Nb4AlN5 (space group P63/mmc, no. 194) by r2SCAN → mean atomic volume 10.3 Å3/atom
Al2GeO4 (space group Ama2) by HSE06 → theoretical direct band gap 5.43 eV, theoretical Eg^SOC 5.31 eV
Ta4Ru3Pd2 (space group I4/mmm) by r2SCAN → mean atomic volume 15.9 Å3/atom
La12TiPd12Sn11 (space group Amm2) by r2SCAN → formation energy -0.93 eV per atom